DFT results

revPBE predicts that As substituting for Si (site 3 of 3) in Ge3Si (P3m1) (1 in 9) has a calculated gap between filled and empty levels of 0.000 eV. GGA-PBE gives a Si-on-Ga substitution (site 1 of 2) in In$_3$Ga$_2$AlP$_6$ (P3m1) (1 of 6 replaced) a calculated gap between filled and empty levels of 0.000 eV. r²SCAN predicts that InAlO$_2$ (P6$_3$/mmc) has a calculated gap between filled and empty levels of 0.059 eV. GGA-PBE predicts that a neutral vacancy on the Si sublattice in SnSiO$_4$ (I4$_1$/amd) (36 atoms per supercell) has a calculated gap between filled and empty levels of 0.165 eV. GGA-PBE gives a neutral Sb-on-In antisite (site 5 of 5) in In5P4Sb (Cm) (30-atom cell) a calculated gap between filled and empty levels of 0.000 eV. r2SCAN+rVV10 predicts that a neutral vacancy on the S sublattice in O3-type NaCrS$_2$ (28 atoms per supercell) has a calculated gap between filled and empty levels of 0.313 eV. GGA-PBEsol predicts that a Fe-on-Ru substitution in marcasite-type RuSb$_2$ (25% Fe doping, -2.4% biaxial strain in the (001) plane) has a calculated gap between filled and empty levels of 0.000 eV. rev-vdW-DF2 gives a neutral vacancy on the W sublattice (site 2 of 2) in W$_3$MoTe$_8$ (P-6m2) (36 atoms per supercell) a calculated gap between filled and empty levels of 0.000 eV. vdW-DF-cx predicts that a Sb-on-Ge substitution (site 1 of 4) in Ge$_4$SSe$_3$ (Pm) (doped with 12.5% antimony) has a calculated gap between filled and empty levels of 0.000 eV. LDA gives a Re-on-Mo substitution (site 1 of 3) in WMo$_3$S$_4$Te$_4$ (P3m1) (1 of 9 replaced) a calculated gap between filled and empty levels of 0.000 eV. HSEsol predicts that a neutral Mg-on-Sn antisite in MgSnN$_2$ (R3m) (28 atoms per supercell) has a calculated gap between filled and empty levels of 0.569 eV, a net spin moment of the cell of 2 μB and a largest spin moment on one atom of 0.883 μB. PBE+rVV10L predicts that a sheet of ZnIn2S4 (under +1.2% of biaxial strain in its plane) has a calculated gap between filled and empty levels of 0.000 eV. GGA-PBEsol gives a neutral H interstitial in Al2NP (R3m) (28-atom cell) a calculated gap between filled and empty levels of 0.000 eV and a calculated widest gap near the Fermi level of 0.295 eV. LDA gives a neutral P-on-Al antisite (next to 1 As and 3 P) in Al$_3$PAs$_2$ (P3m1) (24-atom supercell under +1.2% (0001) biaxial strain ({111} of the parent cubic lattice)) a calculated gap between filled and empty levels of 0.000 eV. GGA-PBE gives an Ag-on-Bi substitution in half-Heusler YPtBi (1 of 8 replaced) a calculated gap between filled and empty levels of 0.000 eV. PBEsol+D3(BJ) predicts that a neutral Te vacancy (site 1 of 5) in Hg4ZnTe5 (Cm) (30-atom cell) has a calculated gap between filled and empty levels of 0.020 eV. HSE06@PBE gives a neutral vacancy on the Mg sublattice (site 1 of 2) in Mg$_2$SnSiN$_4$ (I-4) (32 atoms per supercell) a calculated gap between filled and empty levels of 1.694 eV, a net spin moment of the cell of 2 μB and a largest spin moment on one atom of 0.176 μB. rev-vdW-DF2 gives a neutral vacancy on the W sublattice in WMoSTe$_3$ (P-3m1) (36 atoms per supercell) a calculated gap between filled and empty levels of 0.000 eV. HSE predicts that a Sb-on-S substitution (site 1 of 3) in Zr$_2$S$_3$Se (P3m1) (1 of 12 replaced) (remark: doubtful: the step to a band edge, which was taken from another method's bands, may not hold here) has a calculated gap between filled and empty levels of 0.000 eV. GGA-PBEsol gives a Zn-on-Ga substitution (site 3 of 3) in Ga$_3$AlN$_3$P (Cm) (doped with 16.7% zinc) a calculated gap between filled and empty levels of 0.000 eV. PBE+D3(BJ) gives Ga$_4$AsN$_3$ (P-43m) a calculated gap between filled and empty levels of 0.000 eV. PBE0 gives a H-on-O substitution (site 5 of 7) in Na$_2$Mn$_3$O$_7$ (P-1) (1 of 14 replaced) a calculated gap between filled and empty levels of 2.498 eV, a net spin moment of the cell of 19 μB and a largest spin moment on one atom of 3.588 μB. GGA-PBEsol predicts that a neutral In-on-P antisite (next to 4 In) in InAlPAs (P3m1) (36-atom cell) (remark: doubtful: the moment doesn't fit the electron count, so bands are partly filled on this k-mesh) has a calculated gap between filled and empty levels of 0.000 eV. r2SCAN+rVV10 gives Cd substituting for In (site 2 of 2) in In2Ga3As5 (Cm) (1 in 6) a calculated gap between filled and empty levels of 0.000 eV. PBE0 predicts that a neutral vacancy on the O sublattice (2-fold site) in Li$_2$CrO$_4$ (Cmcm) (28 atoms per supercell) has a calculated gap between filled and empty levels of 1.838 eV, a net spin moment of the cell of 2 μB and a largest spin moment on one atom of 1.388 μB. HSE06@PBE gives a neutral vacancy on the C sublattice (site 8 of 8) in SnSi$_7$C$_8$ (Cm) (32 atoms per supercell) (remark: doubtful) a calculated gap between filled and empty levels of 0.244 eV. PBE+D3(BJ) gives a Pb-on-Bi substitution (site 3 of 3) in nevskite (BiSe) (P-3m1) (doped with 5.56% lead) (remark: doubtful: the moment doesn't fit the electron count, so bands are partly filled on this k-mesh) a calculated gap between filled and empty levels of 0.000 eV. GGA-PBEsol predicts that CaB$_6$ (Pm-3m) has a calculated gap between filled and empty levels of 0.019 eV. SCAN gives As substituting for Se in Pb2SSe (Pm) (25% As) (remark: doubtful: the moment doesn't fit the electron count, so bands are partly filled on this k-mesh) a calculated gap between filled and empty levels of 0.000 eV. HSE predicts that a Zr-on-vanadium substitution in K$_2$MnV$_2$O$_7$ (P-42$_1$m) (1 of 4 replaced) has a calculated gap between filled and empty levels of 1.649 eV, a net spin moment of the cell of 9 μB and a largest spin moment on one atom of 4.394 μB. r²SCAN gives a neutral vacancy on the Si sublattice (next to 1 Ge and 3 Si) in Sn$_3$Ge$_4$Si$_3$ (Cm) (30 atoms per supercell) a calculated gap between filled and empty levels of 0.000 eV. GFN1-xTB (tight binding) predicts that a B-on-Si substitution (site 5 of 5) in Ge$_3$Si$_5$ (P1) (1 of 20 replaced) has a calculated gap between filled and empty levels of 0.000 eV.